Within r²SCAN+rVV10, triclinic copper tantalum fluoride CuTa$_2$F$_{12}$ in P$\bar{1}$, no. 2 is found to have a net spin moment of 0.07 μB/atom.

Within r2SCAN meta-GGA, hexagonal americium chloride AmCl$_3$ in P6$_3$/m, no. 176 is found to have a net spin moment of 1.50 μB/atom.

Within r2SCAN meta-GGA, AgCrSnSe4 in Imma is found to have a net spin moment of 0.00 μB/atom.

Within r2SCAN meta-GGA, monoclinic rubidium palladium fluoride RbPdF$_4$ in C2/c, no. 15 is found to have a net spin moment of 0.00 μB/atom.

Within r2SCAN meta-GGA, monoclinic FeCo$_2$ intermetallic in C2/m, no. 12 is found to have a net spin moment of 2.21 μB/atom.

Within r2SCAN meta-GGA, KPuTiO5 in C2/c is found to have a net spin moment of 0.38 μB/atom.

Within r2SCAN meta-GGA, trigonal LaNiIO$_6$ in P312, no. 149 is found to have a net spin moment of 0.00 μB/atom.

Within r2SCAN meta-GGA, hexagonal Y$_6$Ga$_2$Al intermetallic in P$\bar{6}$2m, no. 189 is found to have a net spin moment of 0.38 μB/atom.

Within r2SCAN meta-GGA, L12-ordered CrPt$_3$ is found to have a net spin moment of 0.00 μB/atom. As measured, it has a saturation moment per atom of 0.545 μB (Cu3Au type, 0 K, ordered state).

trigonal NbW$_3$Fe$_8$ intermetallic in P3m1, no. 156 was studied in r2SCAN meta-GGA, where its net spin moment equals 1.72 μB/atom.

monoclinic potassium copper bromide KCuBr$_3$ in P2$_1$/c, no. 14 was studied in r²SCAN+U+rVV10, where its net spin moment equals 0.00 μB/atom.

CoNi2InB in P4/mmm was studied in r2SCAN meta-GGA, where its net spin moment equals 0.00 μB/atom.

orthorhombic barium nickel uranium sulfide Ba$_2$NiUS$_5$ in Cmc2$_1$, no. 36 was studied in r²SCAN+rVV10, where its net spin moment equals 0.00 μB/atom.

Within r²SCAN+U+rVV10, RbAgFeCl5 in C2/c is found to have a net spin moment of 0.00 μB/atom.

Within r2SCAN meta-GGA, monoclinic YZrAu intermetallic in P2$_1$/m, no. 11 is found to have a net spin moment of 0.12 μB/atom.

Within r2SCAN meta-GGA, orthorhombic Ti$_3$Ta$_2$Al$_3$ intermetallic in Immm, no. 71 is found to have a net spin moment of 0.00 μB/atom.

C13H14CuN4O2S in P-1 was studied in r²SCAN+rVV10, where its net spin moment equals 0.00 μB/atom.

tetragonal lanthanum cobalt nickel arsenide LaCoNiAs$_2$ in I$\bar{4}$m2, no. 119 was studied in r2SCAN meta-GGA, where its net spin moment equals 0.00 μB/atom.

Within r²SCAN+U, MnWO₃Cl₂ in Cmcm, no. 63 is found to have a net spin moment of 0.00 μB/atom.

tetragonal Sc$_4$Mg$_3$Au intermetallic in P4/mmm, no. 123 was studied in r2SCAN meta-GGA, where its net spin moment equals 0.00 μB/atom.

Within r2SCAN meta-GGA, orthorhombic Y$_2$HfCo intermetallic in Pnma, no. 62 is found to have a net spin moment of 0.00 μB/atom.

monoclinic NaCu(SO$_4$)$_2$ in C2/m, no. 12 was studied in r2SCAN meta-GGA, where its net spin moment equals 0.00 μB/atom.

Within r²SCAN+U, Zn2Fe3RhO8 in R-3m is found to have a net spin moment of 0.00 μB/atom.

trigonal barium niobium oxide Ba$_8$Nb$_7$O$_{24}$ in P3m1, no. 156 was studied in r2SCAN meta-GGA, where its net spin moment equals 0.01 μB/atom.

Within r2SCAN meta-GGA, tetragonal Y$_5$Sn$_3$ intermetallic in I4/mcm, no. 140 is found to have a net spin moment of 0.44 μB/atom.

Within r2SCAN meta-GGA, rhombohedral MgTi$_3$Co$_4$ intermetallic in R$\bar{3}$m, no. 166 is found to have a net spin moment of 0.25 μB/atom.

Within r2SCAN meta-GGA, monoclinic barium americium iridium oxide Ba$_4$AmIr$_3$O$_{12}$ in C2/m, no. 12 is found to have a net spin moment of 0.00 μB/atom.

Within r2SCAN meta-GGA, trigonal LaTiTeO$_6$ in P$\bar{3}$1c, no. 163 is found to have a net spin moment of 0.00 μB/atom.

Within r2SCAN meta-GGA, tetragonal La$_4$FeRu$_3$As$_4$O$_4$ in P$\bar{4}$m2, no. 115 is found to have a net spin moment of 0.00 μB/atom.

orthorhombic Ba$_6$In$_5$ intermetallic in Immm, no. 71 was studied in r2SCAN meta-GGA, where its net spin moment equals 0.09 μB/atom.

Within r2SCAN meta-GGA, orthorhombic YFe$_2$AsN in Cmcm, no. 63 is found to have a net spin moment of 0.00 μB/atom.

Within r²SCAN+rVV10, orthorhombic rubidium silver plutonium sulfide RbAgPuS$_3$ in Cmcm, no. 63 is found to have a net spin moment of 0.00 μB/atom.